a mean-field microkinetic model on RPBE//rev-vdW-DF2 (worse than guessing on published processes) gives thermal ALD of TaN on N-terminated ε-TaN(10-11) from TaF5, then H2, then NH3 (doses: 10 Pa for 2 s then 100 Pa for 10 s then 100 Pa for 10 s, with 5 s purges) (remark: this model missed its lab check; the model lacks some of a nitride's states, so a lack of growth may be false; self-limited growth, off the film's composition) a net N gain per ALD cycle at a substrate temperature of 300 °C of 0.44 atoms/nm² and a net Ta gain per ALD cycle at a substrate temperature of 300 °C of 0.27 atoms/nm².
r2SCAN+rVV10 gives Sb-for-Sn substitution in suspended single-layer SnS with puckered (phosphorene-like) structure (remark: such values missed their lab check) a charge-state transition level (+1/-1) referenced to the VBM of 1.27 eV, a charge-state transition level (+1/-1) under the CBM of 0.60 eV and a Fermi-level position of the +1/-1 charge-state transition, with the vacuum level as zero of -3.69 eV.
ωB97X-D3(BJ) predicts that gaseous SiCl(CH3)2(OCH3) has a molecular dipole moment of 1.84 D.
r2SCAN+rVV10 gives an isolated slab with 8 metal-atom layers built from bulk ferroelectric Pca21 Hf<sub>0.5</sub>Zr<sub>0.5</sub>O<sub>2</sub> in the (011) orientation (polar axis c, Hf and Zr in alternate planes, 1×2 cell, with 1 × (O²⁻ added on the positive face and O²⁻ taken off on the negative face) per 75 Å² cell) (remark: not checked against measurements; rough, as the bare film leaves this phase) a ΔE per added surface charge pair vs. the bare slab (ΔE < 0 is favorable) of 1.998 eV.
rev-vdW-DF2 on r2SCAN+rVV10 geometries gives single Sc atom on unsupported single-vacancy (SV) graphene, one C removed and the 3 vacancy-edge atoms exchanged for N (remark: the same calculation in r2SCAN+rVV10 missed its lab check; the saddle is unconfirmed; an electronic state is unsure) a transition-state energy for penetration relative to the free atom of -3.92 eV and a transition-state energy for passing through the sheet, relative to an adatom on the pristine sheet of -2.37 eV.
optB88-vdW//rev-vdW-DF2 gives CHCH<sub>2</sub>CHC on the (211) surface of iridium (remark: the same calculation in rev-vdW-DF2 missed its lab check) an energy of formation from CH<sub>4</sub>(g) and H<sub>2</sub>(g) of 3.21 eV.
r2SCAN+rVV10 predicts that monoclinic (P21/c) Hf0.5Zr0.5O2 with N on 3.12% of the anion sites and compensating vacancies on 1.56% of the O sites (stress-free, one quasi-random Hf16Zr16O61N2 cell) has an effective coordination number of Hf of 6.6, a d<sub>mean</sub>(Hf), bond length of 2.126 Å, an effective coordination number of Zr of 6.7, a d<sub>mean</sub>(Zr), bond length of 2.142 Å, an effective coordination number of O of 3.4 and a d<sub>mean</sub>(O), bond length of 2.134 Å.
binary-encounter-Bethe (BEB) theory on Hartree-Fock orbitals with an ωB97M-V threshold predicts that gaseous SnClI3 (name: chlorotriiodotin) (remark: not checked against measurements) has a Maxwellian electron-impact ionization rate coefficient at T<sub>e</sub> = 2 eV of 7.7e-16 m³/s, a Maxwellian electron-impact ionization rate coefficient at T<sub>e</sub> = 3 eV of 6.3e-15 m³/s, a Maxwellian electron-impact ionization rate coefficient at T<sub>e</sub> = 5 eV of 3.8e-14 m³/s and a Maxwellian electron-impact ionization rate coefficient at T<sub>e</sub> = 10 eV of 1.8e-13 m³/s.